compound; symmetry; functional; bulk elastic modulus [GPa]
InSc2YN4; C2/m; PET-MAD-S 1.6+D3(BJ) (machine-learned potential); 179
ZrHf2S6; C2/m; PET-OMAD-S+D3(BJ) (machine-learned potential); 50
Tl4In3GaSe8; P-42m; PET-OMAD-S (machine-learned potential); 28
NiFeBeSi; F-43m; GGA-PBEsol; 233
Pt3IrSi4; Pm; PET-OMAD-S (machine-learned potential); 197
Hf2CN; P4/mmm; GGA-PBE; 251
Ti2SiGe; P-6m2; PET-OMat-S (machine-learned potential); 99
SrZrO2; R3m; MACE-MPA-0 (machine-learned potential); 97